DFT results

Within r2SCAN meta-GGA, InCr₅S₈ (space group No. 1) is found to have a bulk over shear modulus of 1.57, a longitudinal sound speed of 5.21 km/s, a transverse sound speed of 3.06 km/s, a mean sound speed of 3.39 km/s, a Debye temperature of 382 K and a minimum lattice thermal conductivity of 0.90 W/(m K).